DFT results

IrPdSi2 (space group Pmn2_1, orthorhombic) was studied in r2SCAN (remark: doubtful: it includes the strain energy of another functional's geometry), where its formation energy equals -0.66 eV per atom.

Within GFN1-xTB (tight binding), ordered Si0.5Sn0.5 (space group Cm, monoclinic) (+2% biaxial strain parallel to (001), zero out-of-plane strain) is found to have a strain energy per atom of 9.846 meV atom⁻¹ and a mean in-plane stress (negative in compression) of 2.670 GPa.

Mn7Fe4CuO16 (space group C222, orthorhombic) was studied in PBE+U, where its cell parameter a equals 8.435 Å, its lattice constant b equals 8.929 Å and its c lattice constant equals 8.498 Å.

GdCo4B4 (space group P4_2/nmc, tetragonal) was studied in PBE+U, where its cell parameter a equals 5.022 Å and its c lattice constant equals 7.012 Å. Experiment gives it a = 5.043, c = 7.049 Å (298 K).

NaCl-type LaP was studied in LDA+SOC (remark: doubtful), where its near-Fermi-level density of states (DOS, window half-width ≈ 0.2 eV) equals 0.115 states/eV per atom.

InGaAl2S5O (space group P1, triclinic) was studied in r2SCAN (remark: doubtful), where its CBM effective mass equals 0.24 m₀.

Within PBEsol, Ti2AlN MAX phase (-2% isotropic strain within the (0001) plane) is found to have a near-Fermi-level density of states (DOS, window half-width ≈ 0.2 eV) of 0.446 states/eV per atom, a strain energy per atom of 12.03 meV atom⁻¹ and a mean in-plane stress (negative in compression) of -7.684 GPa.

BaSrFeBiO6 (space group F-43m, cubic) was studied in rVV10+U (remark: not the ground state), where its total magnetic moment per atom equals 0.35 μB/atom.